compound; symmetry; method; remark; result
Pd8Si2S; C2/m; MACE-MPA-0 (machine-learned potential); doubtful: it relaxed to a cell whose proportions differ from the given one's by over 8%; "arithmetic mean of the Voigt and Reuss shear moduli 35.94 GPa; Young's modulus (Voigt–Reuss–Hill average) 98.89 GPa; ν_H 0.376; polycrystalline P-wave velocity 4.358 km/s; polycrystalline transverse sound velocity 1.946 km/s; Debye temperature Θ_D from the average sound velocity 265.4 K"
NaLi2CrO4; I-42m; PET-OMat-S (machine-learned potential); -; "arithmetic mean of the Voigt and Reuss shear moduli 25.58 GPa; Young's modulus (Voigt–Reuss–Hill average) 66.30 GPa; c11 107.6 GPa; c12 40.44 GPa; c13 47.22 GPa; c33 49.06 GPa"
K2SrCdBi2; P-4m2; DFT-LDA; -; "arithmetic mean of the Voigt and Reuss shear moduli 11.16 GPa; Young's modulus (Voigt–Reuss–Hill average) 29.04 GPa; excess enthalpy over a mechanical mixture of P4/nmm KSrBi and P4/nmm KCdBi -36.01 meV/atom; ν_H 0.301; polycrystalline P-wave velocity 2.664 km/s; polycrystalline transverse sound velocity 1.420 km/s"
SrMg2Pt; Cmcm; PET-MAD-S 1.6 (machine-learned potential); -; "arithmetic mean of the Voigt and Reuss shear moduli 22.46 GPa; Young's modulus (Voigt–Reuss–Hill average) 56.17 GPa; ν_H 0.250; polycrystalline P-wave velocity 3.499 km/s; polycrystalline transverse sound velocity 2.019 km/s; Debye temperature Θ_D from the average sound velocity 228.3 K"
Cs4KAu5; P4/mmm; DFT (PBEsol); -; "arithmetic mean of the Voigt and Reuss shear moduli 8.73 GPa; Young's modulus (Voigt–Reuss–Hill average) 22.06 GPa; c11 23.81 GPa; c12 11.85 GPa; c13 10.86 GPa"
Mo2Ru3Ni; P3m1; PET-OMat-S (machine-learned potential); -; "arithmetic mean of the Voigt and Reuss shear moduli 99.74 GPa; Young's modulus (Voigt–Reuss–Hill average) 264.0 GPa; c11 369.9 GPa; c12 202.9 GPa; c13 166.1 GPa; c33 431.6 GPa"
Ag2Sn2SiGeSe8; C2; MACE-MPA-0 (machine-learned potential); -; "arithmetic mean of the Voigt and Reuss shear moduli 3.92 GPa; Young's modulus (Voigt–Reuss–Hill average) 10.91 GPa; highest Gamma-point phonon wavenumber of the calculated cell 373.1 cm-1; ν_H 0.392; polycrystalline P-wave velocity 2.143 km/s; polycrystalline transverse sound velocity 0.904 km/s"
RbClF; I4/mmm; vdW-DF-cx; -; "arithmetic mean of the Voigt and Reuss shear moduli 11.23 GPa; Young's modulus (Voigt–Reuss–Hill average) 29.30 GPa; c11 38.88 GPa; c12 19.39 GPa; c13 10.05 GPa"
Ba2SnBi2; Immm; SevenNet-0 (machine-learned potential); -; "arithmetic mean of the Voigt and Reuss shear moduli 10.34 GPa; Young's modulus (Voigt–Reuss–Hill average) 27.74 GPa; ν_H 0.341; polycrystalline P-wave velocity 2.505 km/s; polycrystalline transverse sound velocity 1.230 km/s; Debye temperature Θ_D from the average sound velocity 120.8 K"
Hf3Ti2W; Cmmm; PET-MAD-S 1.6 (machine-learned potential); -; "arithmetic mean of the Voigt and Reuss shear moduli 40.09 GPa; Young's modulus (Voigt–Reuss–Hill average) 106.8 GPa; highest Gamma-point phonon wavenumber of the calculated cell 192.8 cm-1; ν_H 0.332; polycrystalline P-wave velocity 3.723 km/s; polycrystalline transverse sound velocity 1.868 km/s"
SrGa2Al; Pnma; PET-MAD-S 1.6 (machine-learned potential); -; "arithmetic mean of the Voigt and Reuss shear moduli 38.95 GPa; Young's modulus (Voigt–Reuss–Hill average) 93.15 GPa; ν_H 0.196; polycrystalline P-wave velocity 4.714 km/s; polycrystalline transverse sound velocity 2.899 km/s; Debye temperature Θ_D from the average sound velocity 336.1 K"
ScVAu4; P4/mmm; PET-OMat-S (machine-learned potential); -; "arithmetic mean of the Voigt and Reuss shear moduli 45.37 GPa; Young's modulus (Voigt–Reuss–Hill average) 120.5 GPa; c11 136.6 GPa; c12 113.1 GPa; c13 86.33 GPa; c33 215.7 GPa"
SiTeI; C2/m; PET-MAD-S 1.6+D3(BJ) (machine-learned potential); -; "arithmetic mean of the Voigt and Reuss shear moduli 10.53 GPa; Young's modulus (Voigt–Reuss–Hill average) 25.92 GPa; ν_H 0.231"
Pb4Hg4Se7S; P3m1; PET-MAD-S 1.6 (machine-learned potential); -; "arithmetic mean of the Voigt and Reuss shear moduli 12.08 GPa; Young's modulus (Voigt–Reuss–Hill average) 32.83 GPa; c11 60.04 GPa; c12 28.97 GPa; c13 27.94 GPa; c33 59.70 GPa"
ZrW2O8; P-3m1; HSE06+D3; doubtful: the cell is unstable against strain in DFT; "arithmetic mean of the Voigt and Reuss shear moduli 16.73 GPa; Young's modulus (Voigt–Reuss–Hill average) 43.36 GPa; c11 110.9 GPa; c12 55.62 GPa; c13 21.20 GPa; c33 22.02 GPa"
Zr4Ag3; I4/mmm; EAM (force field); -; "arithmetic mean of the Voigt and Reuss shear moduli 25.30 GPa; Young's modulus (Voigt–Reuss–Hill average) 70.61 GPa; c11 120.4 GPa; c12 105.2 GPa; c13 110.4 GPa; c33 119.5 GPa"
TiAlNb2C4; C2/m; PET-OMat-S (machine-learned potential); -; "arithmetic mean of the Voigt and Reuss shear moduli 164.9 GPa; Young's modulus (Voigt–Reuss–Hill average) 403.7 GPa; ν_H 0.224; polycrystalline P-wave velocity 8.819 km/s; polycrystalline transverse sound velocity 5.259 km/s; Debye temperature Θ_D from the average sound velocity 785.4 K"
CsBiSTe; R3m; PET-OMat-S (machine-learned potential); -; "arithmetic mean of the Voigt and Reuss shear moduli 14.61 GPa; Young's modulus (Voigt–Reuss–Hill average) 37.25 GPa; c11 47.83 GPa; c12 14.37 GPa; c13 18.71 GPa; c33 48.92 GPa"
Ti5V7; P-3m1; PET-OMat-S (machine-learned potential); -; "arithmetic mean of the Voigt and Reuss shear moduli 14.40 GPa; Young's modulus (Voigt–Reuss–Hill average) 41.59 GPa; c11 152.9 GPa; c12 107.4 GPa; c13 109.4 GPa; c33 149.6 GPa"
Ta5VCrGa; Pmm2; MACE-MPA-0 (machine-learned potential); -; "arithmetic mean of the Voigt and Reuss shear moduli 59.39 GPa; Young's modulus (Voigt–Reuss–Hill average) 157.3 GPa; highest Gamma-point phonon wavenumber of the calculated cell 145.2 cm-1; excess enthalpy over a mechanical mixture of Pm-3 V6CrGa and Pm-3 Ta6CrGa 6.352 meV/atom; ν_H 0.325; polycrystalline P-wave velocity 4.094 km/s"
Y3AuZn2Al2Ga; Amm2; MACE-MPA-0 (machine-learned potential); -; "arithmetic mean of the Voigt and Reuss shear moduli 44.57 GPa; Young's modulus (Voigt–Reuss–Hill average) 112.6 GPa; highest Gamma-point phonon wavenumber of the calculated cell 234.8 cm-1; excess enthalpy over a mechanical mixture of P-62m Y3AuZn2Al3 and P-62m Y3AuZn2Ga3 -0.428 meV/atom; ν_H 0.264; polycrystalline P-wave velocity 4.652 km/s"
ZrSHCl; R3m; PET-OMat-S+D3(BJ) (machine-learned potential); -; "arithmetic mean of the Voigt and Reuss shear moduli 27.54 GPa; Young's modulus (Voigt–Reuss–Hill average) 70.04 GPa; c11 179.7 GPa; c12 57.58 GPa; c13 8.22 GPa; c33 52.86 GPa"
Hf3C2N; P-3m1; PET-OMAD-S (machine-learned potential); -; "arithmetic mean of the Voigt and Reuss shear moduli 169.0 GPa; Young's modulus (Voigt–Reuss–Hill average) 410.8 GPa; c11 458.7 GPa; c12 123.2 GPa; c13 143.4 GPa; c33 431.1 GPa"
Ta2VRu5; Pbam; PET-OMat-S (machine-learned potential); -; "arithmetic mean of the Voigt and Reuss shear moduli 108.8 GPa; Young's modulus (Voigt–Reuss–Hill average) 285.8 GPa; ν_H 0.313; polycrystalline P-wave velocity 5.584 km/s; polycrystalline transverse sound velocity 2.913 km/s; Debye temperature Θ_D from the average sound velocity 394.7 K"
IrNi6CuAg4; Imm2; PET-OMat-S (machine-learned potential); -; "arithmetic mean of the Voigt and Reuss shear moduli 52.20 GPa; Young's modulus (Voigt–Reuss–Hill average) 140.5 GPa; highest Gamma-point phonon wavenumber of the calculated cell 238.4 cm-1; excess enthalpy over a mechanical mixture of Immm IrNi6Cu5 and Immm IrNi6Ag5 25.68 meV/atom; ν_H 0.345; polycrystalline P-wave velocity 4.544 km/s"
MgY2Se3; I4/mmm; PET-OMat-S (machine-learned potential); -; "arithmetic mean of the Voigt and Reuss shear moduli 39.45 GPa; Young's modulus (Voigt–Reuss–Hill average) 99.20 GPa; c11 120.8 GPa; c12 67.63 GPa; c13 27.11 GPa; c33 130.7 GPa"
RbK2ReO4; I-4; MACE-MPA-0 (machine-learned potential); -; "arithmetic mean of the Voigt and Reuss shear moduli 10.78 GPa; Young's modulus (Voigt–Reuss–Hill average) 28.61 GPa; c11 65.74 GPa; c12 16.67 GPa; c13 18.48 GPa; c33 28.37 GPa"
Mg2PdBi; P4/mmm; PET-OMat-S (machine-learned potential); doubtful: it relaxed to a cell whose proportions differ from the given one's by over 8%; "arithmetic mean of the Voigt and Reuss shear moduli 12.36 GPa; Young's modulus (Voigt–Reuss–Hill average) 34.20 GPa; c11 101.9 GPa; c12 29.02 GPa; c13 31.92 GPa; c33 61.93 GPa"
CoCu3; P-6m2; EAM (force field); -; "arithmetic mean of the Voigt and Reuss shear moduli 52.03 GPa; Young's modulus (Voigt–Reuss–Hill average) 138.8 GPa; c11 226.9 GPa; c12 121.7 GPa; c13 74.41 GPa; c33 259.4 GPa"
NiPdAuZn3; I4/mmm; SevenNet-0 (machine-learned potential); doubtful: it relaxed to a cell whose proportions differ from the given one's by over 8%; "arithmetic mean of the Voigt and Reuss shear moduli 19.25 GPa; Young's modulus (Voigt–Reuss–Hill average) 55.09 GPa; highest Gamma-point phonon wavenumber of the calculated cell 201.9 cm-1; excess enthalpy over a mechanical mixture of P4/mmm NiAu2Zn3 and P4/mmm NiPd2Zn3 -10.58 meV/atom; ν_H 0.431; polycrystalline P-wave velocity 3.819 km/s"
Fe6Ge2P; P-62m; MACE-MPA-0 (machine-learned potential); -; "arithmetic mean of the Voigt and Reuss shear moduli 54.05 GPa; Young's modulus (Voigt–Reuss–Hill average) 143.8 GPa; c11 211.4 GPa; c12 109.1 GPa; c13 119.5 GPa; c33 164.3 GPa"
Ni6InPdSn3Sb; Pmm2; PET-OMat-S (machine-learned potential); -; "arithmetic mean of the Voigt and Reuss shear moduli 40.43 GPa; Young's modulus (Voigt–Reuss–Hill average) 108.8 GPa; highest Gamma-point phonon wavenumber of the calculated cell 262.3 cm-1; excess enthalpy over a mechanical mixture of Pmm2 Ni6In2Sn3Sb and Pmm2 Ni6Pd2Sn3Sb -9.989 meV/atom; ν_H 0.346; polycrystalline P-wave velocity 4.475 km/s"